First-principles data

Crystal	Case	Method	Remark	Result
conversion of *cyclo[C(CH2CH3)(O)CHCHCHCH] to *EtCp and *O on the (111) facet of Rh	-	RPBE//rev-vdW-DF2	not checked against measurements	ΔrE for separately adsorbed species -0.77 eV
pristine wurtzite ZnO(10-10)	etch step *Zn + *OH + HF(g) → *Zn-F + H2O(g) (HF turning OH into H2O; once the site has reacted with 1 HF), in-plane cell area of 1.34 nm²	rev-vdW-DF2//r2SCAN+rVV10	not checked against measurements	E_rxn (non-interacting products minus non-interacting reactants) -0.08 eV
the reaction CH3Br* → CH3* + Br* on Si-terminated C54-TiSi2(111)	-	optB88-vdW//rev-vdW-DF2	not checked against measurements	ΔrE for separately adsorbed species -1.22 eV
reaction Al(CH3CH(CH2)CH3)(CH3CH(CH3)O)* → Al(CH3CH(CH3)O)* + CH3CH(CH2)CH3* on Al-terminated Al3Ti(110)	-	rev-vdW-DF2	this method puts whole depositions too far uphill	ΔrE for separately adsorbed species 0.99 eV
reaction Ti(N(CH3)2)2(NH)* → Ti(N(CH3)2)2N* + H* on N/Ti-terminated TiN(100)	-	optB88-vdW//rev-vdW-DF2	this method puts whole depositions too far uphill	ΔrE for separately adsorbed species 0.48 eV
the reaction CH3C(O)2CHC(CH3)O* → CH3C(CH)O* + CH3C(O)O* on Mo(321)	-	rev-vdW-DF2	not checked against measurements	ΔrE for separately adsorbed species -0.50 eV
clean Ru(0001)	reaction HfCl4 → HfCl3* + Cl* at a full inhibitor layer of hexanethiol (bound by HexSH → C6H13S* + ½ H2; 5.7 per nm²), less one molecule per cell,, supercell area of 1.57 nm²	optB88-vdW//r2SCAN+rVV10	not checked against measurements; the inhibitors move aside, over an unknown barrier	energy change of reaction from isolated reactants to adsorbed products -0.86 eV
a-TiO2 with a surface OH coverage of 4.1 per nm²	reaction O-H* + Ru(tmm)(CO)3 → O-Ru(CO)3(tmm·H)* (Ru(tmm)(CO)3 = tricarbonyl(trimethylenemethane)ruthenium) at a full inhibitor layer of aniline (bound by aniline + OH* → C6H6N* + H2O; 2.7 per nm²), supercell area of 1.46 nm²	r2SCAN+rVV10	not checked against measurements; one patch of a glass that a learned potential made; other bonds change too	energy change of reaction from isolated reactants to adsorbed products -1.20 eV